Computed values

[r²SCAN] Mg3Pd4Y [P4/mmm, no. 123]: mean Bader charge (Y) = 1.66 e, mean Bader charge (Mg) = 1.57 e, mean Bader charge (Pd) = -1.59 e
[r²SCAN] AgBiCa4 [C2/c, no. 15]: net magnetic moment = 0.07 μB per atom
[r2SCAN+rVV10] Hf2SbTe2 [P2_1/m, no. 11]: unscreened plasma energy of free electrons = 2.80 eV, least unscreened plasma energy over polarisations = 1.73 eV, lowest plasmon = 17.35 eV, sunlight absorbed by an opaque piece = 58 %, daylight through a 10 nm film = 36 %, width of hyperbolic range = 0.00 eV
[r²SCAN] C26H30N4S4 [P-1, no. 2]: r2SCAN gap without the coupling = 2.06 eV